Computed values

rev-vdW-DF2 predicts that the band of the Hf-Cl stretch of Cl bonded to Hf (2 modes per cell) at the reacting site after the step O-HfCl3* + tBuOH → O-HfCl2(OtBu)* + HCl (earlier: HfCl4 binds at O-H and loses Cl as HCl) on α-cristobalite SiO2(101) with 4.9 single silanols per nm² (1.6 nm² cell) (remark: the product may have lower forms) has an average length of the stretching bonds of 2.356 Å.
rev-vdW-DF2 predicts that the band of the antisymmetric Al-C stretch of CH3 bonded to Al (one mode per cell) at the reacting site after the step Si-H* + AlMe3 → Si-AlMe2* + CH4 on Si(100)-(2×1) with the dangling bond of each dimer atom saturated by H (lateral cell size 1.2 nm²) (remark: the product may have lower forms) has an average length of the stretching bonds of 1.964 Å.